| Formula | Method | Remark | Static dielectric constant ε_⊥ of the film perpendicular to its plane |
|---|---|---|---|
| I41/amd HfSiO4(101) on Fm-3m Ir(100) | r2SCAN+rVV10 | this method missed its lab check | 11.5 |
| R-3c AlF3(10-14) on P4/mmm TiAl(101) | r2SCAN+rVV10 | this method missed its lab check | 4.97 |
| Pnma YScO3 (001)/Im-3m Nb (110) | r2SCAN+rVV10 | carriers leaked into the film; this method missed its lab check | 23.8 |
| P4/nmm LaOBr (001)/Im-3m Mo (100) | r2SCAN+rVV10 | this method missed its lab check | 11.1 |
| P4/nmm LaOBr(001) on Fm-3m Cu(100) | r2SCAN+rVV10 | this method missed its lab check | 11.1 |
| P-3m1 Ca(OH)2(0001) on monolayer InSe | r2SCAN+rVV10 | this method missed its lab check | 4.30 |
| P21/c La2SiO5(010) on P63/mmc Ru(0001) | r2SCAN+rVV10 | this method missed its lab check | 14.7 |
| P4/nmm LaOF (100)/Im-3m Nb (110) | r2SCAN+rVV10 | this method missed its lab check | 15.0 |
| Fm-3m MgO(100) on Im-3m W(100) | r2SCAN+rVV10 | this method missed its lab check | 9.84 |
| Pnma SrZrO3 (010)/I4_1/amd Mo2N (001) | r2SCAN+rVV10 | it rests on a soft mode; this method missed its lab check | 34.5 |
| Fm-3m ZrO2 (111)/1L MoS2 | r2SCAN+rVV10 | it rests on a soft mode; this method missed its lab check | 37.3 |
| P-3m1 Mg(OH)2(0001) on Fm-3m CoSi2(111) | r2SCAN+rVV10 | this method missed its lab check | 4.05 |
| Fm-3m CaF2 (111)/Fm-3m Ag (111) | r2SCAN+rVV10 | this method missed its lab check | 6.89 |
| R-3c Ga2O3(01-12) on Pnma NiSi(001) | r2SCAN+rVV10 | this method missed its lab check | 13.6 |
| P-3m1 Ca(OH)2(0001) on Fm-3m Ir(111) | r2SCAN+rVV10 | this method missed its lab check | 4.31 |
| P63mc AlN(11-20) on P63/mmc Ti(10-10), which rearranged | r2SCAN+rVV10 | this method missed its lab check | 7.85 |
| Fd-3m C (100)/Fm-3m Pd (100) | r2SCAN+rVV10 | this method missed its lab check | 5.82 |
| Pnma YScO3 (001)/Pm-3m NiAl (110) | r2SCAN+rVV10 | this method missed its lab check | 23.9 |
| I-42d SiO2 (001) (distorted by relaxation)/Fm-3m NbN (100) | r2SCAN+rVV10 | carriers leaked into the film; this method missed its lab check | 4.14 |
| P4/nmm LaOF (001)/Fm-3m HfN (100) | r2SCAN+rVV10 | this method missed its lab check | 10.7 |
| R-3c Ga2O3(0001) on graphene | r2SCAN+rVV10 | this method missed its lab check | 17.8 |
| P4_2/mnm MgF2 (101)/Im-3m Fe (110) | r2SCAN+rVV10 | this method missed its lab check | 4.80 |
| R-3m YOF(0001) on Fm-3m HfN(100) | r2SCAN+rVV10 | this method missed its lab check | 11.3 |
| R-3c Al2O3(01-12) on Im-3m W(100) | r2SCAN+rVV10 | this method missed its lab check | 9.89 |